HSE06+D3(BJ) run on SnSi4C5 in I-4, neutral Sn-on-Si antisite, 30-atom cell finished: computed largest gap near EF = 2.426 eV, computed energy gap between occupied and unoccupied states = 2.426 eV
PBE+D3 run on SnSi5C6 in R3 finished: computed largest gap near EF = 2.406 eV, computed energy gap between occupied and unoccupied states = 2.406 eV
DFT-PBEsol run on Lu₄SO₅ in C2 finished: formation energy from the elements = -3.24 eV per atom
PBE+U run on TiSnSi2O8 in Pm finished: hole effective mass (harmonic mean over directions) = 1.610 m₀, energy relative to the composition-weighted average of SnSiO₄ and TiSiO₄ in their Pmn21 forms = 4.473 meV/atom